According to r²SCAN, a Ga vacancy near the interface of SiO₂ on polar Al₀.₂₅Ga₀.₇₅N (0.8 Å into the Al0.25Ga0.75N from interface 1, the metal face, (0001), of Al0.25Ga0.75N against SiO2, at a site bonded to 3 N + 1 O) (remark: one site in one model; the defect moves or rebonds away from this site; includes a wider rearrangement of the stack; not converged with the cell's size; the same calculation in HSE06 missed its lab check) has a defect transition level (+3/+2) above E_V of Al₀.₂₅Ga₀.₇₅N of 1.04 eV.
According to TASK, Ga on Si's site near the interface of Si3N4 on the polar faces of Al0.25Ga0.75N (5.0 Å into the amorphous Si3N4 from interface 2, the N face, (000-1), of Al0.25Ga0.75N against Si3N4, at a site bonded to 4 N) (remark: one site in one model; the same calculation in HSE06 missed its lab check) has a defect transition level (0/-1) above E_V of Al₀.₂₅Ga₀.₇₅N of 1.93 eV.
According to r²SCAN, interstitial O near the interface of Al2O3 on Al0.25Ga0.75N(0001) (5.9 Å into the Al0.25Ga0.75N from interface 1, the Ga face, (0001), of Al0.25Ga0.75N against Al2O3, bonded to 1 Al + 3 Ga at charge +2, bonded to 1 Al + 2 Ga at charge -2) (remark: one site in one model; a metastable level in HSE06; its depth differs with its charge; the same calculation in HSE06 missed its lab check) has a defect transition level (-1/-2) above E_V of Al₀.₂₅Ga₀.₇₅N of 1.97 eV.